{"formula": "Mn2AgAu9", "sg": "P4/mmm, no. 123", "xc": "DFT-r2SCAN", "per-atom electron population of the occupied Mn(3d) states": 5.4, "occupied Mn 3d band center relative to the Fermi level [eV]": -3.81, "per-atom electron population of the occupied Ag(4d) states": 9.9, "occupied Ag 4d band center relative to the Fermi level [eV]": -4.59, "per-atom electron population of the occupied Au(5d) states": 9.7, "occupied Au 5d band center relative to the Fermi level [eV]": -4.66}
{"formula": "Cs6I3Br2F", "sg": "C2/m, no. 12", "xc": "r²SCAN+rVV10", "mean atoms-in-molecules (AIM) charge on Cs [e]": 0.83, "mean atoms-in-molecules (AIM) charge on I [e]": -0.80, "mean atoms-in-molecules (AIM) charge on Br [e]": -0.83, "mean atoms-in-molecules (AIM) charge on F [e]": -0.90}
{"formula": "Hf4AgZn", "sg": "P4/mmm", "xc": "DFT-r2SCAN", "σ_abs/V for a small spherical nanoparticle in water at λ = 400–700 nm [μm²/μm³]": 12, "σ_abs/V for a small spherical nanoparticle in water at λ = 700–1350 nm [μm²/μm³]": 4.9}
{"formula": "Ca8SnN2", "sg": "Immm", "case": "119Sn Mössbauer spectrum", "xc": "r²SCAN+rVV10", "isomer shift (IS) at the Sn site relative to CaSnO3 or SnO2 [mm/s]": 1.81, "Mössbauer quadrupole splitting of tin [mm/s]": -1.50, "electric field gradient (EFG) V_zz at tin nuclei [×10²¹ V/m²]": 18.0, "Sn-site field-gradient asymmetry parameter": 0.16}